InGa₅AsSb₅ (P3m1) by PBE0-1/3 → calculated widest gap near the Fermi level 0.991 eV, calculated gap between filled and empty levels 0.991 eV